Simulation summary

Crystal, Symmetry, Theory, ΔEf [eV atom⁻¹]
CClAs, I4mm, rVV10, 0.80